DFT results

* BaB4O7 in Pmn21: r2SCAN E_f -2.8 eV atom⁻¹
* RbTl2TaF8 in P2/m: r2SCAN energy offset between the first and second valence bands 0.76 eV
* ThOs2Ge2 in I4/mmm: r2SCAN electronic DOS at the Fermi energy 0.50 per eV per atom
* Mn2SnF6 in C2/m: r2SCAN+U shifted to the HSE06 gap RI (long-wavelength limit) 1.62, electronic part of the relative permittivity (εel) 2.64, real part of the complex refractive index at 589 nm 1.65, Δn(λ → ∞) 0.015, optical birefringence at 589 nm 0.016, Vd 28
* Cu2U3Se7 in P63: r2SCAN Cu 3d electron count per atom (filled states) 9.7, centroid of the occupied Cu 3d PDOS (E_VBM = 0) -2.50 eV, U 6d electron count per atom (filled states) 2.3, U 5f electron count per atom (filled states) 2.9, centroid of the occupied U 5f PDOS (E_VBM = 0) -0.85 eV, Se 4p electron count per atom (filled states) 4.4
* Ti3TaC2 in R-3m: r2SCAN absorptive part ε2 of the interband dielectric function averaged from 800 to 2500 nm 26
* C2H8CoMoN2O4 in P2_1/c: r2SCAN+rVV10 net magnetization 0.21 T
* In2SiS3 in P-1: r2SCAN+rVV10 mean In Bader volume 28.2 Å³, mean Si Bader volume 5.7 Å³, mean S Bader volume 29.4 Å³
* LiCa2Pt4Ge3 in P-4m2: r2SCAN magnitude of the Ca quadrupole coupling constant 1.12 MHz, highest-frequency Ca NQR line 0.226 MHz
* FrK2Ag3Sb2 in R-3m: r2SCAN+rVV10 distance between the nearest silver and antimony atoms 2.71 Å, distance between the nearest potassium and antimony atoms 3.60 Å, distance between the nearest francium and antimony atoms 4.03 Å
* scheelite-type HfSiO4: r2SCAN mean Hf Bader volume 9.5 Å³, mean Si Bader volume 2.7 Å³, mean O Bader volume 11.5 Å³
* PtVS2 in R-3m: r2SCAN electronic DOS at the Fermi energy 0.33 per eV per atom